First-principles data

When a substitutional Ru impurity at the Mg site in ordered Mg0.5Zn0.5O (space group Pmc21, orthorhombic) (ordered phase of the alloy) is calculated with r²SCAN, the Bader charge on Ru for defect charge state q = +3 is 1.94 e, the Bader charge on Ru for defect charge state q = +2 is 1.66 e, the Bader charge on Ru for defect charge state q = +1 is 1.52 e and the Bader charge on Ru for defect charge state q = 0 is 1.09 e.